Calculations on titanium diffusion along the CSL heterointerface of Rh(111) and Ta-terminated TaN(0001) in the WC structure (matched at 16:13 surface cells, rotated by 13.9°, TaN strained by 1.5% and 1.5%) with r2SCAN (remark: this method missed its lab check; an idealized interface) yield an E_m(Ti_Rh–V_Rh) along [-101] of 1.81 eV and an E_m(Ti_Rh–V_Rh) along [1-21] of 1.81 eV.